Simulation summary

1. tetragonal FrCsAt2 (P4/mmm), +1.6% (001) biaxial strain, out-of-plane dimension fixed: HSE06 computed lowest direct band-gap energy E_dir 3.467 eV